Calculated properties

1. Ni5Al6O14 (space group P2/m): HSE06 calculated energy gap 4.56 eV
2. K6NiC8 (potassium nickel carbide) (space group I4/mmm, #139): HSE06 calculated direct gap E_g^dir 3.38 eV